First-principles data

Within RPBE, the Si-rich antiphase boundary on (0 0 1) with displacement vector 1/3[0 0 1] in C11b WSi2 (remark: not checked against measurements) is found to have an E_APB with the Si chemical potential fixed at its elemental value of 3.245 J m-2.